Calculated properties

The point defect B_C (next to 4 Hf and 2 Zr) in HfZr2C3 (I4/mmm, #139) (1 out of 15) was studied in r2SCAN, where its D(E) averaged from about 0.4 eV below to about 0.4 eV above E_F equals 0.174 states/eV per atom.

Within r²SCAN+SOC, Y3RhPd2In2Sn (Cm) is found to have a D(E) averaged from about 0.4 eV below to about 0.4 eV above E_F of 0.605 states/eV per atom.

The neutral point defect Sc_Cu in ScTiCu4Al2 (P4/mmm, #123) (periodic cell with 32 atoms) was studied in r2SCAN, where its D(E) averaged from about 0.4 eV below to about 0.4 eV above E_F equals 0.410 states/eV per atom.

Within AM05, the neutral point defect Sn_Ir in Sc3Ir2NiSn3 (P31m, #157) (periodic cell with 27 atoms) is found to have a D(E) averaged from about 0.4 eV below to about 0.4 eV above E_F of 0.380 states/eV per atom.

Within MS0, the point defect Ga_Zn (next to 6 La and 3 Mg) in MgLaZn (P31m, #157) (1 out of 9) is found to have a D(E) averaged from about 0.4 eV below to about 0.4 eV above E_F of 0.803 states/eV per atom.

Within r²SCAN+rVV10, the point defect Ge_Al (site 1 of 2) in MgZr12Al3 (P4/mmm, #123) (1 out of 6) is found to have a D(E) averaged from about 0.4 eV below to about 0.4 eV above E_F of 0.861 states/eV per atom.

Within r2SCAN, the point defect Zn_Al in V2Ir3Al (P4/mmm, #123) (1 out of 4) is found to have a D(E) averaged from about 0.4 eV below to about 0.4 eV above E_F of 0.760 states/eV per atom.

TaSn3S8 (P-3m1, #164) was studied in rVV10, where its D(E) averaged from about 0.4 eV below to about 0.4 eV above E_F equals 0.222 states/eV per atom.

La2CoSi (R3m, #160) was studied in HSE06, where its D(E) averaged from about 0.4 eV below to about 0.4 eV above E_F equals 0.778 states/eV per atom.

Within r²SCAN+rVV10, the point defect Ni_Ge in Hf4Co7Ge6 (Im-3m, #229) (1 out of 12) is found to have a D(E) averaged from about 0.4 eV below to about 0.4 eV above E_F of 0.433 states/eV per atom.

The neutral point defect N_i in TiNb3C3 (R3m, #160) (periodic cell with 28 atoms) was studied in HSE06, where its D(E) averaged from about 0.4 eV below to about 0.4 eV above E_F equals 0.243 states/eV per atom.

Within PBEsol, the neutral point defect v_Ge in La2AlGe2 (P4/mbm, #127) (periodic cell with 30 atoms) is found to have a D(E) averaged from about 0.4 eV below to about 0.4 eV above E_F of 0.521 states/eV per atom.

Within HSE06, the neutral point defect Va_V in V2Pd (Fd-3m, #227) (periodic cell with 24 atoms) (remark: doubtful: the average over energy may be far from the value at the Fermi level itself, and can even change the other way) is found to have a D(E) averaged from about 0.4 eV below to about 0.4 eV above E_F of 0.656 states/eV per atom.

MgMnNi2N (P4/mmm, #123) was studied in PBEsol+SOC, where its D(E) averaged from about 0.4 eV below to about 0.4 eV above E_F equals 0.804 states/eV per atom, its largest atomic spin magnetic moment equals 2.712 Bohr magnetons and its maximum on-site orbital magnetic moment (absolute value) equals 0.023 Bohr magnetons.

Within r2SCAN, CuAl7 (Cm, #8) is found to have a D(E) averaged from about 0.4 eV below to about 0.4 eV above E_F of 0.333 states/eV per atom.

Hf3TaSe8 (P-3m1, #164) was studied in rev-vdW-DF2, where its D(E) averaged from about 0.4 eV below to about 0.4 eV above E_F equals 0.249 states/eV per atom.

Within HSE06, V7Zn (R-3m, #166) is found to have a D(E) averaged from about 0.4 eV below to about 0.4 eV above E_F of 0.739 states/eV per atom.

The neutral point defect v_Cu (next to 12 Cu, 1 La and 1 Ni) in LaNiCu11 (P-1, #2) (periodic cell with 26 atoms) was studied in r2SCAN, where its D(E) averaged from about 0.4 eV below to about 0.4 eV above E_F equals 0.368 states/eV per atom.

L10 AuCu (P4/mmm) was studied in HSE06, where its D(E) averaged from about 0.4 eV below to about 0.4 eV above E_F equals 0.211 states/eV per atom.

The point defect Zr_Sr in SrPd2Ga3 (P6/mmm, #191) (16.7% Zr substitution) was studied in r²SCAN+SOC, where its D(E) averaged from about 0.4 eV below to about 0.4 eV above E_F equals 0.441 states/eV per atom.

SrPdAuAsSb (P4/nmm, #129) was studied in r2SCAN, where its D(E) averaged from about 0.4 eV below to about 0.4 eV above E_F equals 0.396 states/eV per atom.

Within optB88-vdW, the point defect Cd_Cu in orthorhombic SrCuO2 (1 out of 8) is found to have a D(E) averaged from about 0.4 eV below to about 0.4 eV above E_F of 0.216 states/eV per atom.

The neutral point defect N_i in TaW2 (I4/mmm, #139) (periodic cell with 27 atoms) was studied in PBEsol, where its D(E) averaged from about 0.4 eV below to about 0.4 eV above E_F equals 0.376 states/eV per atom.

The neutral point defect v_Ir (4-fold site) in Ca2Ir3PdGe4 (P-4m2, #115) (periodic cell with 30 atoms) was studied in r2SCAN, where its D(E) averaged from about 0.4 eV below to about 0.4 eV above E_F equals 0.488 states/eV per atom.

Within AM05, the neutral point defect v_Rh (14-fold site) in Rh3CuAl2 (P4/mmm, #123) (periodic cell with 24 atoms) is found to have a D(E) averaged from about 0.4 eV below to about 0.4 eV above E_F of 0.529 states/eV per atom.

Within LDA, IrPtNi2Si4 (Pm, #6) is found to have a D(E) averaged from about 0.4 eV below to about 0.4 eV above E_F of 0.268 states/eV per atom.

Within v2-sregTM, Ni5InSe (P4/mmm, #123) is found to have a D(E) averaged from about 0.4 eV below to about 0.4 eV above E_F of 0.610 states/eV per atom.

Within rev-vdW-DF2, monoclinic WP2 is found to have a D(E) averaged from about 0.4 eV below to about 0.4 eV above E_F of 0.333 states/eV per atom.

The point defect In_Pd in MgPt5Pd2 (C2/m, #12) (1 out of 8) was studied in PBEsol, where its D(E) averaged from about 0.4 eV below to about 0.4 eV above E_F equals 0.864 states/eV per atom.

Within OFR2, a neutral H interstitial in CaY2Ag6 (P6/mmm) (27-atom cell) is found to have a D(E) averaged from about 0.4 eV below to about 0.4 eV above E_F of 0.555 states/eV per atom.

The point defect Pb_In (5-fold site) in SrMgIn3 (I-4m2, #119) (1 out of 15) was studied in r²SCAN+SOC, where its D(E) averaged from about 0.4 eV below to about 0.4 eV above E_F equals 0.276 states/eV per atom.

Within HSE06, the point defect Hf_Ti in TiTa2Nb3C3 (R3, #146) (1 out of 4) is found to have a D(E) averaged from about 0.4 eV below to about 0.4 eV above E_F of 0.387 states/eV per atom.